Formula, Space group, System, Functional, Remark, Result
monoclinic C₃Ge₂Sn₃, Pm, uniaxially strained by +0.75% along [100], TASK, -, density of states within about 0.2 eV of the Fermi level 0.031 states/eV per atom
trigonal C₄HfSiV₂, P3m1, at 4 GPa, r2SCAN, -, density of states within about 0.2 eV of the Fermi level 0.556 states/eV per atom
cubic Cu₃S₄Sb, P-43m, -, revTPSS, -, density of states within about 0.2 eV of the Fermi level 0.392 states/eV per atom
tetragonal Cu₃Pt₄, I4/mmm, fixed Au₄Cu₃ cell, r2SCAN, -, density of states within about 0.2 eV of the Fermi level 1.194 states/eV per atom; elastic constant C11 132.5 GPa; elastic constant C12 116.6 GPa; elastic constant C13 131.2 GPa; elastic constant C33 135.8 GPa; elastic constant C44 71.76 GPa
tetragonal BiNTe₂U₂, P-4m2, -, PBEsol, -, density of states within about 0.2 eV of the Fermi level 2.445 states/eV per atom; spin polarisation near the Fermi level 85.40 %; largest spin moment on one atom 2.158 μB
Sb2O2Se, Immm, at 0.5 GPa, r2SCAN, -, density of states within about 0.2 eV of the Fermi level 0.048 states/eV per atom
PtZn2Ge, P63/mmc, +3% biaxial strain in the (0001) plane, r2SCAN, -, "density of states within about 0.2 eV of the Fermi level 0.161 states/eV per atom; energy relative to the unstrained cell 27.24 meV/atom; mean in-plane stress, positive in tension 8.595 GPa"
tetragonal AgNb₃, P4/nmm, -, MGGAC, -, density of states within about 0.2 eV of the Fermi level 0.794 states/eV per atom
trigonal Ge₂SSnTe₂, P-3m1, at 2 GPa, r2SCAN-L, doubtful, density of states within about 0.2 eV of the Fermi level 0.049 states/eV per atom
rhombohedral C₃P₂Ta₅, R-3m, uniaxially strained by -1.5% along [0001], PBEsol, -, "density of states within about 0.2 eV of the Fermi level 0.281 states/eV per atom; energy relative to the unstrained cell 2.858 meV/atom; uniaxial stress, positive in tension -4.837 GPa"
orthorhombic Al₆NiRu₃, Amm2, -, r2SCAN, -, density of states within about 0.2 eV of the Fermi level 0.353 states/eV per atom
trigonal HgSb₂, P-3m1, -, r2SCAN+D4, -, density of states within about 0.2 eV of the Fermi level 0.310 states/eV per atom; mean Fermi velocity 8.288 10⁵ m/s
orthorhombic Hf₃Nb, Cmcm, -, r2SCAN, doubtful, density of states within about 0.2 eV of the Fermi level 0.919 states/eV per atom
rhombohedral CoFe₂Mn₃Ni₂, R3m, fixed Fe₂CoPd₃Ni₂ cell, PBEsol, doubtful, density of states within about 0.2 eV of the Fermi level 1.407 states/eV per atom; spin polarisation near the Fermi level -36.29 %; largest spin moment on one atom 2.875 μB
rhombohedral BaGaMnPd, R3m, -, PBEsol, -, density of states within about 0.2 eV of the Fermi level 0.795 states/eV per atom; mean Fermi velocity 2.444 10⁵ m/s; spin polarisation near the Fermi level -40.36 %; shear modulus (Hill average) 23.15 GPa; Young's modulus (Hill average) 60.31 GPa; elastic constant C11 127.8 GPa
Y2NiGa, P4/mmm, -, SG4, -, density of states within about 0.2 eV of the Fermi level 0.630 states/eV per atom; mean Fermi velocity 3.901 10⁵ m/s
rhombohedral C₂GeSi₂, R3m, fixed SnSi₂C₂ cell, rev-vdW-DF2, -, density of states within about 0.2 eV of the Fermi level 0.126 states/eV per atom
orthorhombic Hf₄Mn, Ibam, "(001) biaxial strain, ε = -1%", r2SCAN, -, density of states within about 0.2 eV of the Fermi level 0.971 states/eV per atom; spin polarisation near the Fermi level -9.21 %; largest spin moment on one atom 1.689 μB
tetragonal CoNiP, P4/nmm, "(100) biaxial strain, ε = -3%", HSE06, "doubtful: the average over energy may be far from the value at the Fermi level itself, and can even change the other way", density of states within about 0.2 eV of the Fermi level 0.074 states/eV per atom
Ti5Ge2Si3, P2/m, at 3 GPa, LAK, doubtful, density of states within about 0.2 eV of the Fermi level 0.462 states/eV per atom
orthorhombic AgCa₄N₂Sn, Amm2, uniaxially strained by -1.2% along [001], PBEsol, -, "density of states within about 0.2 eV of the Fermi level 0.291 states/eV per atom; energy relative to the unstrained cell 0.670 meV/atom; uniaxial stress, positive in tension -0.843 GPa"
orthorhombic Sc₄Se₃Sn, Cmmm, "(010) biaxial strain, ε = -2.25%", r2SCAN, -, "density of states within about 0.2 eV of the Fermi level 0.430 states/eV per atom; mean in-plane stress, positive in tension -5.232 GPa"
Ni6NAsBi2, Fm-3m, -, PBEsol, -, density of states within about 0.2 eV of the Fermi level 0.457 states/eV per atom
tetragonal Pt₇Ti, I4/mmm, "(001) biaxial strain, ε = +1%", LDA, -, density of states within about 0.2 eV of the Fermi level 0.942 states/eV per atom
orthorhombic GaSc₃, Immm, -, LDA, -, density of states within about 0.2 eV of the Fermi level 0.943 states/eV per atom; mean Fermi velocity 2.587 10⁵ m/s
cubic AlSc₃, Pm-3m, -, HSEsol, -, density of states within about 0.2 eV of the Fermi level 1.080 states/eV per atom; mean Fermi velocity 3.361 10⁵ m/s; shear modulus (Hill average) 47.31 GPa; Young's modulus (Hill average) 115.3 GPa; elastic constant C11 114.2 GPa; elastic constant C12 45.15 GPa
Nb3Mo3Ni2, P4mm, -, PBEsol, -, density of states within about 0.2 eV of the Fermi level 0.944 states/eV per atom; shear modulus (Hill average) 74.86 GPa; Young's modulus (Hill average) 201.6 GPa; elastic constant C11 331.5 GPa; elastic constant C12 133.9 GPa; elastic constant C13 184.8 GPa
NiPtSi2, Pmc21, on the lattice of IrPtSi2, rVV10, -, density of states within about 0.2 eV of the Fermi level 0.316 states/eV per atom
MnNi6Hg, P-6m2, on the lattice of MnNi6Zn, r2SCAN-L, -, density of states within about 0.2 eV of the Fermi level 0.860 states/eV per atom; spin polarisation near the Fermi level -51.55 %; largest spin moment on one atom 3.441 μB
orthorhombic AlBa₃GeSn₂, Imm2, -, vdW-DF-cx, -, density of states within about 0.2 eV of the Fermi level 0.518 states/eV per atom
hexagonal As₂NiTi₆, P-62m, -, vdW-DF2, -, density of states within about 0.2 eV of the Fermi level 0.834 states/eV per atom
cubic Cu₂Ta, Fd-3m, "(110) biaxial strain, ε = +1.6%", PBEsol, -, "density of states within about 0.2 eV of the Fermi level 1.733 states/eV per atom; energy relative to the unstrained cell 5.427 meV/atom; mean in-plane stress, positive in tension 4.146 GPa"